DFT results

FeCo2Si (Fm-3m), (110) surface, 7.8 Å film
functional: GGA-PBE
magnetic moment: 1.25 μB per atom

Bi2O2Se (I4/mmm)
functional: HSE03
calculated maximum gap around the Fermi energy: 0.986 eV
calculated HOMO-LUMO energy gap ΔEHL: 0.986 eV

B20 NiSi(0 0 1) surface, thickness t = 4.5 Å
functional: DFT-LDA
electronic density of states near the Fermi level (within about 0.2 eV): 0.382 states/eV per atom

S9 Sb8 Te3, two-dimensional crystal
functional: PBE+D3
calculated VBM–CBM gap: 1.00 eV

Zn6S4SeTe (P3m1), neutral Zn vacancy (site 3 of 6), 36-atom cell
functional: GGA-PBE
calculated HOMO-LUMO energy gap ΔEHL: 0.000 eV

monoclinic Ag10 Cl1 I3 P2 S8 (Cm)
functional: WC
remark: doubtful: it includes the strain energy of another functional's geometry
ΔE_mix vs. Amm2 Ag5PS4Cl2 and Amm2 Ag5PS4I2: -2.6 meV per atom

TiGe2O6 (C2), (001) surface, 17.3 Å film
functional: GGA-PBEsol
electron affinity (EA): 4.70 eV

orthorhombic O4 Si1 Sn1(0 1 0) surface (Cmmm), thickness t = 9.7 Å
functional: WC
electron affinity (EA): 6.07 eV

AuI (P42/ncm), sheet, 1 layer
functional: PBE+D3(BJ)
average nearest-neighbor distance: 2.668 Å
height difference Δz between the highest and lowest atoms: 4.457 Å
lattice parameter along the a axis: 5.870 Å
lattice constant b: 6.131 Å

orthorhombic Mo1 S8 W3 (Pmm2), substitutional niobium on the tungsten site (site 2 of 3), 1 in every 6 substituted
functional: r²SCAN+D3(BJ)
lattice parameter along the a axis: 3.197 Å
lattice constant b: 12.21 Å
unit-cell edge length c: 5.537 Å
average distance from the dopant site to its 6 nearest neighbors: 2.436 Å
relative variation of the volume per atom: 0.354 %

arsenopyrite-type RuSbTe(0 0 1) surface (P21/c), thickness t = 6.1 Å
functional: r²SCAN
calculated VBM–CBM gap: 0.00 eV
expt.: bulk RuSbTe (P21/c): band gap 0.5 eV (thermal gap, from data above 500 K, resistivity vs temperature)

hexagonal C1 Zr1 (P63/mmc), substitutional nitrogen on the carbon site, 1 in every 16 substituted
functional: SevenNet-l3i5 (machine-learned potential)
ΔE_sub: -2.55 eV